[r²SCAN with half a core hole] a-InGaZnO₄, O atom (neighbours Ga at 1.82 Å (which has 5 O), In at 2.03 Å (6 O), Zn at 2.25 Å (5 O)), non-defective cell, melt-quench realization 5, spectrum broadened by 1 eV, photon energies calibrated using the experimental ZnO peak (remark: such values missed their lab check; a learned potential made the glass): O K-edge XANES onset energy at σ = 0.25 Mb = 531.50 eV, O K-edge XAS centroid (528–548 eV) = 538.74 eV, energy position of peak 1 of 2 in the O K-edge X-ray absorption near-edge structure = 534.2 eV, O K-edge XAS peak position (peak 2 of 2) = 538.7 eV